Computed values

Q: What does HSE06 give for orthorhombic KNa2AuO2 (Pnnm)?
A: The computed min. direct gap is 3.61 eV.